formula; symmetry; theory; electron band mass [mₑ]
La₆TiGe₂S₁₄; P3; r²SCAN; 1.20
Cs2TlGaCl6; Fm-3m; r2SCAN+rVV10; 0.39
Ba2AcMoO6; P21/c; r2SCAN+U; 1.00
LiAlGeS₄; I4̄; r²SCAN; 0.80
AsCl₁₁; P1̄; r2SCAN+rVV10; 1.90
KTbSiS₄; P2₁; r2SCAN+rVV10; 1.30
C₁₂H₁₄FeN₄O₆; P1̄; r2SCAN+rVV10; 1.60
NaNbSe₂; P6₃/mmc; r²SCAN; 0.62
Rb₂LaGdO₄; P3̄m1; r²SCAN; 0.81
C₁₁H₉FN₂O₂; P1̄; r2SCAN+rVV10; 13.00
NaLaOsO6; P312; r²SCAN; 1.10
C₁₆H₁₆O₇; Fdd2; r2SCAN+rVV10; 3.60
MgSnSi₂O₆; C2/c; r²SCAN; 1.20
Rb₂CrCl₅; P4/mmm; r2SCAN+U+rVV10; 0.95
Sr(OH)₂·H₂O; Pmc2₁; r2SCAN+rVV10; 0.51
KBeCrO₃; P2₁/m; r2SCAN+U; 7.50
LiAsTeO6; P-31c; r²SCAN; 0.49
Rb2CuFe(CN)6; I4/mmm; r²SCAN; 4.20
InOsO₄; P2₁/c; r²SCAN; 1.50
Rb3LaAc2O6; C2/m; r²SCAN; 0.54
C₁₈H₅₄B₂P₂Si₄; P1̄; r2SCAN+rVV10; 0.77
glaserite-type Rb₃LuV₂O₈; -; r²SCAN; 1.70
Na₂BaCrO₄; I4̄2m; r2SCAN+U; 5.10
La₂Ti₂O₇ pyrochlore; -; r²SCAN; 1.30
Ca3TeO6; R3; r²SCAN; 0.60
CH₅PO₃N₂; P1̄; r2SCAN+rVV10; 2.50
CsSr2Cr2F11; I4/mmm; r2SCAN+U; 5.00
Ba₂MgC₆O₆N₆; R3̄; r²SCAN; 2.10
BaGa₂SiS₆; P1; r²SCAN; 0.50
Y₂H₂IBr₃; P3m1; r2SCAN+rVV10; 1.20
C₁₂H₁₃NO₆; P1̄; r2SCAN+rVV10; 6.70
skutterudite Co₂Ge₃S₃; -; r²SCAN; 1.80